PBEsol at r2SCAN's lattice run on Si, (Li_i + Au_Si) complex, Cs configuration, almost trigonal C3v, q = -1 finished: bond length Li-Au (at the defect, 64-site cell, one k-point) = 2.447 Å